Calculated properties

Q: What does GAM give for CdAuSn (space group F-43m)?
A: The formation energy is -0.03 eV atom⁻¹.

Q: What does DFT-r2SCAN give for Pt10PdAu (space group No. 12)?
A: The formation energy is 0.01 eV atom⁻¹.

Q: What does SG4 give for WCu4 (space group No. 139)?
A: The formation energy is 0.15 eV atom⁻¹.

Task: estimate the PET-OMat-S+D3(BJ) (machine-learned potential) result for KInS (space group No. 11).
Answer: formation energy -0.79 eV atom⁻¹